DFT results

orthorhombic MgSiN2 (space group Pna21), (100) facet, 10.6 Å slab
functional: DFT (PBE)
electron affinity (EA): 2.62 eV

triclinic magnesium zinc cadmium oxide Mg10ZnCdO12 (space group P-1)
functional: rSCAN
remark: doubtful: it includes the strain energy of another functional's geometry
Mg5ZnO6–Mg5CdO6 mixing energy (C2/m endmembers as reference): 7.071 meV per atom

orthorhombic rubidium yttrium cadmium arsenide RbYCdAs2 (space group Cmc21), (010) facet, 22.5 Å slab
functional: PET-OMat-S (machine-learned potential)
E_surf: 0.73 J m⁻²

rhombohedral LiNbO3 (space group R3c), (11-20) facet, 7.7 Å slab
functional: HSE06@PBE
electron affinity (EA): 3.58 eV
expt.: LiNbO3 (R3c): electron affinity = 1.5 eV

trigonal InBPSb (space group P3m1)
functional: WC
remark: doubtful: it includes the strain energy of another functional's geometry
ΔE_f: 0.14 eV atom⁻¹

rhombohedral BaSrNF (space group R3m)
functional: PBE+D4
remark: doubtful
harmonic mean of the directional hole effective masses: 3.876 m_e

monoclinic NaLi2Sc3N3Cl3 (space group Cm), (010) facet, 10.0 Å slab
functional: DFT (PBEsol)
E_surf: 1.15 J m⁻²

Zn4Se2STe (space group Pm), neutral S interstitial, 32-atom cell
functional: DFT (PBEsol)
maximum atomic displacement in the host lattice: 1.009 Å

rhombohedral Hf3S5Se (space group R3), sheet, 3-layer stack
functional: r2SCAN+D3(BJ)
valence band maximum below the vacuum level: 6.52 eV

CoAs (space group Pnma), (010) surface, 3.4 Å film
functional: DFT (PBEsol)
mean distance to the closest neighbouring atom: 2.300 Å
film thickness measured between the outermost atomic centers: 2.466 Å
shortest interatomic distance: 2.300 Å

SnGe2SeTe2 (space group P3m1), (11-20) surface, 6.3 Å film
functional: PBE0@PBE
electron affinity (EA): 3.80 eV

W2SSe3 (space group P2/m), sheet, 1 layer
functional: rev-vdW-DF2
remark: doubtful
electron affinity (EA): 3.51 eV

orthorhombic palladium nickel germanide PdNiGe2 (space group Pmn21), (100) facet, 5.3 Å slab
functional: DFT (PBE)
mean density of states in a window of roughly ±0.2 eV centred on E_F: 0.436 states/eV per atom

monoclinic beryllium bromide BeBr2 (space group C2/c), substitutional boron on the beryllium site, 1/10 substitution
functional: PBE+D3(BJ)
substitution energy E_sub: 4.60 eV

cubic lanthanum tin oxide La2Sn2O7 (space group Fd-3m), neutral oxygen-site vacancy (next to 4 La), pure-element reservoirs, 44-atom supercell
functional: PBEsol+D3(BJ)
E_f: 7.36 eV

cubic K2SiF6 (space group Fm-3m), (110) surface, 11.7 Å film
functional: r2SCAN meta-GGA
remark: doubtful: it includes the strain energy of another functional's geometry
E_surf: 0.22 J m⁻²